We ran rSCAN on BaSr4O5 (I4/mmm) (remark: doubtful) and found that its electron effective mass is 0.53 m_e.

When Au3V2Nb (P4/mmm) is calculated with DFT (r2SCAN), the density is 13.66 g/cm³, the mean distance to the nearest neighbour is 2.780 Å, the lattice constant a is 2.780 Å, the lattice constant c is 12.36 Å and the mean distance from the Au site to its 12 nearest neighbours is 2.825 Å.